Within PBEsol ΔSCF on r²SCAN+rVV10 geometries, a C atom (bonded to 3 C and N; one of 2 alike) of intact adsorbed Mo(NtBu)2(NMe2)2 on O(2×2)/Ru(0001) surface with hcp-site O at 1/4 ML coverage (coverage 0.57 per nm²) (remark: its lab check passed, but had no case like this) is found to have a C 1s core-level binding energy (CLBE, Fermi-level reference, aligned to one measured peak) of 285.80 eV.

Within HSE06 ΔSCF on r²SCAN+rVV10 geometries, a C atom (in a molecule with no bond to the surface; bonded to H and 2 C; one of 5 alike) of intact adsorbed benzaldehyde on α-cristobalite SiO2(101) slab terminated by 2.4 Me3SiO and 2.4 OH groups per nm² of surface (coverage 0.61 per nm²) (remark: its lab check passed, but had no case like this; one of several forms of this termination; at best metastable, as a reacted form is lower) is found to have a C 1s core-level binding energy (CLBE, from the surface's pre-adsorption vacuum level, aligned to one measured peak) of 290.26 eV.